Simulation summary

When Ti at the Si position neighboring N at the C position in 4H-SiC (energetically preferred configuration in each charge state) is calculated with hybrid DFT (HSE06) (remark: not checked against measurements), the transition level above the valence band top at a hydrostatic volume change of -1.5% (+1/0) is 2.226 eV, the transition level above the valence band top at a hydrostatic volume change of +1.5% (+1/0) is 2.143 eV, the transition level above the valence band top at -2% biaxial strain in the (001) plane (+1/0) is 2.238 eV, the transition level above the valence band top at +2% biaxial strain in the (001) plane (+1/0) is 1.964 eV, the transition level above the valence band top at -1% strain under uniaxial stress along [100] in the most favourable orientation (+1/0) is 2.162 eV and the transition level above the valence band top at +1% strain under uniaxial stress along [100] in the most favourable orientation (+1/0) is 2.127 eV.
We ran hybrid DFT (HSE06) on C on Si's site next to Ti on Si's site in β-Si3N4 (P63/m) (in its lowest form at each charge) (remark: the supercell may bias an open shell's anisotropy; its two charges lie on unlike sites or axes; not checked against measurements) and found that its transition level above the valence band top at a hydrostatic volume change of -1.5% (+1/0) is 0.580 eV, its transition level above the valence band top at a hydrostatic volume change of +1.5% (+1/0) is 0.905 eV, its transition level above the valence band top at -2% biaxial strain in the (001) plane (+1/0) is 0.186 eV, its transition level above the valence band top at +2% biaxial strain in the (001) plane (+1/0) is 1.378 eV, its transition level above the valence band top at -1% strain under uniaxial stress along [100] in the most favourable orientation (+1/0) is 0.738 eV and its transition level above the valence band top at +1% strain under uniaxial stress along [100] in the most favourable orientation (+1/0) is 0.857 eV.
When P at the Ge position neighboring N at the O position in α-quartz GeO2 (energetically preferred configuration in each charge state) is calculated with hybrid DFT (HSE06) (remark: the pair may not be bound; the supercell may bias an open shell's anisotropy; not checked against measurements), the transition level above the valence band top at a hydrostatic volume change of -1.5% (+1/0) is 2.013 eV, the transition level above the valence band top at a hydrostatic volume change of +1.5% (+1/0) is 2.007 eV, the transition level above the valence band top at -2% biaxial strain in the (001) plane (+1/0) is 2.016 eV, the transition level above the valence band top at +2% biaxial strain in the (001) plane (+1/0) is 1.984 eV, the transition level above the valence band top at -1% strain under uniaxial stress along [100] in the most favourable orientation (+1/0) is 2.015 eV and the transition level above the valence band top at +1% strain under uniaxial stress along [100] in the most favourable orientation (+1/0) is 2.004 eV.
We ran hybrid DFT (HSE06) on Zr at the Al position neighboring Si at the Al position in alpha-Al2O3 (R-3c, #167) (energetically preferred configuration in each charge state) (remark: not checked against measurements) and found that its transition level above the valence band top at a hydrostatic volume change of -1.5% (0/-2) is 7.489 eV, its transition level above the valence band top at a hydrostatic volume change of +1.5% (0/-2) is 7.250 eV, its transition level above the valence band top at -2% biaxial strain in the (001) plane (0/-2) is 7.734 eV, its transition level above the valence band top at +2% biaxial strain in the (001) plane (0/-2) is 6.798 eV, its transition level above the valence band top at -1% strain under uniaxial stress along [100] in the most favourable orientation (0/-2) is 7.431 eV and its transition level above the valence band top at +1% strain under uniaxial stress along [100] in the most favourable orientation (0/-2) is 7.266 eV.
When a H interstitial defect neighboring substitutional Au in Si (energetically preferred configuration in each charge state) is calculated with hybrid DFT (HSE06) (remark: the spin is unsure), the transition level above the valence band top at a hydrostatic volume change of -1.5% (+1/0) is 0.238 eV, the transition level above the valence band top at a hydrostatic volume change of +1.5% (+1/0) is 0.240 eV, the transition level above the valence band top at -2% biaxial strain in the (001) plane in the most favourable orientation (+1/0) is 0.240 eV, the transition level above the valence band top at +2% biaxial strain in the (001) plane in the most favourable orientation (+1/0) is 0.216 eV, the transition level above the valence band top at -1% strain under uniaxial stress along [110] in the most favourable orientation (+1/0) is 0.212 eV and the transition level above the valence band top at +1% strain under uniaxial stress along [110] in the most favourable orientation (+1/0) is 0.233 eV.
When Hf on Al's site next to Sc on Al's site in wurtzite AlN (P63mc) (in its lowest form at each charge) is calculated with hybrid DFT (HSE06) (remark: its two charges lie on unlike sites or axes; not checked against measurements), the transition level above the valence band top at a hydrostatic volume change of -1.5% (0/-1) is 5.159 eV, the transition level above the valence band top at a hydrostatic volume change of +1.5% (0/-1) is 5.148 eV, the transition level above the valence band top at -2% biaxial strain in the (001) plane (0/-1) is 5.585 eV, the transition level above the valence band top at +2% biaxial strain in the (001) plane (0/-1) is 4.759 eV, the transition level above the valence band top at -1% strain under uniaxial stress along [100] in the most favourable orientation (0/-1) is 5.250 eV and the transition level above the valence band top at +1% strain under uniaxial stress along [100] in the most favourable orientation (0/-1) is 5.087 eV.
We ran hybrid DFT (HSE06) on Nb on Zr's site next to interstitial O in monoclinic ZrO2 (P21/c) (in its lowest form at each charge) (remark: the supercell may bias an open shell's anisotropy; not checked against measurements) and found that its transition level above the valence band top at a hydrostatic volume change of -1.5% (-1/-2) is 4.311 eV, its transition level above the valence band top at a hydrostatic volume change of +1.5% (-1/-2) is 4.216 eV, its transition level above the valence band top at -2% biaxial strain in the (001) plane (-1/-2) is 4.425 eV, its transition level above the valence band top at +2% biaxial strain in the (001) plane (-1/-2) is 4.156 eV, its transition level above the valence band top at -1% strain under uniaxial stress along [100] (-1/-2) is 4.297 eV and its transition level above the valence band top at +1% strain under uniaxial stress along [100] (-1/-2) is 4.212 eV.
We ran hybrid DFT (HSE06) on Ti at the Hf position neighboring Al at the Hf position in o-HfO2 (Pca21, #29) (energetically preferred configuration in each charge state) (remark: the pair may not be bound; the supercell may bias an open shell's anisotropy; its two charges lie on unlike sites or axes; not checked against measurements) and found that its transition level above the valence band top at a hydrostatic volume change of -1.5% (-1/-2) is 4.106 eV, its transition level above the valence band top at a hydrostatic volume change of +1.5% (-1/-2) is 3.939 eV, its transition level above the valence band top at +2% biaxial strain in the (001) plane (-1/-2) is 3.854 eV, its transition level above the valence band top at -1% strain under uniaxial stress along [100] (-1/-2) is 4.001 eV and its transition level above the valence band top at +1% strain under uniaxial stress along [100] (-1/-2) is 4.033 eV.
When a H interstitial defect neighboring Mg at the Ga position in GaAs (energetically preferred configuration in each charge state) is calculated with hybrid DFT (HSE06) (remark: the pair may not be bound), the transition level above the valence band top at a hydrostatic volume change of -1.5% (0/-2) is 1.287 eV and the transition level above the valence band top at -1% strain under uniaxial stress along [110] in the most favourable orientation (0/-2) is 1.241 eV.
We ran hybrid DFT (HSE06) on substitutional Sn neighboring substitutional S in Ge (energetically preferred configuration in each charge state) and found that its transition level above the valence band top at a hydrostatic volume change of -1.5% (+1/0) is 0.486 eV, its transition level above the valence band top at a hydrostatic volume change of +1.5% (+1/0) is 0.525 eV, its transition level above the valence band top at +2% biaxial strain in the (001) plane in the most favourable orientation (+1/0) is 0.331 eV, its transition level above the valence band top at -1% strain under uniaxial stress along [110] in the most favourable orientation (+1/0) is 0.406 eV and its transition level above the valence band top at +1% strain under uniaxial stress along [110] in the most favourable orientation (+1/0) is 0.436 eV.
When Zn at the Sn position neighboring Nb at the Sn position in rutile SnO2 (P42/mnm, #136) (energetically preferred configuration in each charge state) is calculated with hybrid DFT (HSE06) (remark: the supercell may bias an open shell's anisotropy; not checked against measurements), the transition level above the valence band top at a hydrostatic volume change of -1.5% (+1/0) is 0.413 eV, the transition level above the valence band top at a hydrostatic volume change of +1.5% (+1/0) is 0.447 eV, the transition level above the valence band top at -2% biaxial strain in the (001) plane (+1/0) is 0.453 eV, the transition level above the valence band top at +2% biaxial strain in the (001) plane (+1/0) is 0.426 eV, the transition level above the valence band top at -1% strain under uniaxial stress along [100] in the most favourable orientation (+1/0) is 0.438 eV and the transition level above the valence band top at +1% strain under uniaxial stress along [100] in the most favourable orientation (+1/0) is 0.436 eV.
We ran hybrid DFT (HSE06) on Ir at the Ga position in GaP (energetically preferred configuration in each charge state) (remark: the spin is unsure; not checked against measurements) and found that its transition level above the valence band top at a hydrostatic volume change of -1.5% (0/-1) is 1.137 eV, its transition level above the valence band top at a hydrostatic volume change of +1.5% (0/-1) is 1.099 eV, its transition level above the valence band top at -2% biaxial strain in the (001) plane in the most favourable orientation (0/-1) is 1.214 eV, its transition level above the valence band top at +2% biaxial strain in the (001) plane in the most favourable orientation (0/-1) is 1.104 eV, its transition level above the valence band top at -1% strain under uniaxial stress along [110] in the most favourable orientation (0/-1) is 1.094 eV and its transition level above the valence band top at +1% strain under uniaxial stress along [110] in the most favourable orientation (0/-1) is 1.181 eV.